{"compound": "La2Pt3PdSn2", "space_group": "P3m1, no. 156", "method": "MACE-MPA-0 (machine-learned potential)", "atomic volume [Å^3/atom]": 23}
{"compound": "Sn3Si2", "space_group": "Imm2, no. 44", "method": "GFN1-xTB (tight binding)", "atomic volume [Å^3/atom]": 28}